DFT results

We ran RPBE//rev-vdW-DF2 on the reaction Ir(MeCp)(chd)* → Ir(cyclo[CH2CHCHCHCHCH])(MeCp)* + H* on Ir(211) precovered with 5.5 H per nm² (1.82 nm² cell, chd: 1,3-cyclohexadiene) (remark: the clean surface's value is doubtful; it binds differently on the clean surface) and found that its energy of the transition state less that on the clean surface, both relative to the gas is 1.15 eV.

When an O atom (neighbours Ga at 1.81 Å (which has 4 O), Zn at 2.05 Å (4 O), In at 2.16 Å (6 O)) in amorphous In-Ga-Zn oxide (In:Ga:Zn = 2:1:3) (defect-free, quenched sample 5, 1 eV broadening, energy scale calibrated to ZnO's measured peak) is calculated with r²SCAN with half a core hole (remark: such values missed their lab check; a learned potential made the glass), the onset of the O K-edge absorption (where the cross-section reaches 0.25 Mb) is 531.43 eV, the centroid of the O K-edge absorption (over 528 to 548 eV) is 538.64 eV and the peak energy of the O K-edge absorption (the only peak) is 536.4 eV.

We ran r²SCAN on Si self-diffusion along the Σ9 (114)[1-10] symmetric tilt grain boundary in diamond-cubic Si (defect charge state 0) (remark: not checked against measurements) and found that its formation energy of the Si vacancy is 2.79 eV and its formation energy of the Si self-interstitial is 2.36 eV.

We ran r²SCAN on a free-standing 3.1 nm thick (111) film of TiSi2 [Fddd] (with a the shortest axis and c the longest, 50 atomic layers, both faces Si-terminated and cut 0.28 Å above the next Si layer, 300 K, current along [1-10], by projection on atomic spheres) (remark: partly reconstructed from the ideal cut) and found that its share of the ballistic conductance (layer 13 from the top, Si) is 0.5 %, its share of the ballistic conductance (layer 14 from the top, Si) is 0.5 %, its share of the ballistic conductance (layer 15 from the top, Si) is 0.5 %, its share of the ballistic conductance (layer 16 from the top, Ti) is 4.4 %, its share of the ballistic conductance (layer 17 from the top, Ti) is 4.4 % and its share of the ballistic conductance (layer 18 from the top, Si) is 0.5 %.